Computed values

When geikielite (TiMgO₃) is calculated with MPB, on r²SCAN with the gap of HSE06, the lower wavelength bound of a waveguide's anomalous-dispersion regime is 628 nm.
We ran MPB, on r²SCAN+rVV10 with the gap of HSE06 on wurtzite-stannite Cu2ZnGeS4 [Pmn21] and found that its lower wavelength bound of a waveguide's anomalous-dispersion regime is 857 nm.
When Zn₂SrO₃ [Immm] is calculated with MPB, on r²SCAN with the gap of HSE06, the lower wavelength bound of a waveguide's anomalous-dispersion regime is 677 nm.
We ran MPB, on r²SCAN+rVV10 with the gap of HSE06 on HgBaS₂ [Pmc2₁] and found that its lower wavelength bound of a waveguide's anomalous-dispersion regime is 909 nm.
When Sr4Zr3TiO12 [P-1] is calculated with MPB, on r²SCAN with the gap of HSE06, the lower wavelength bound of a waveguide's anomalous-dispersion regime is 626 nm.
We ran MPB, on r²SCAN with the gap of HSE06 on Ba3TiO5 [I4/mcm] and found that its lower wavelength bound of a waveguide's anomalous-dispersion regime is 626 nm.
When Ti₈SrBa₇O₂₄ [I4mm] is calculated with MPB, on r²SCAN with the gap of HSE06, the lower wavelength bound of a waveguide's anomalous-dispersion regime is 676 nm.
We ran MPB, on r²SCAN with the gap of HSE06 on Lu2W3O12 [Pbcn] and found that its lower wavelength bound of a waveguide's anomalous-dispersion regime is 737 nm.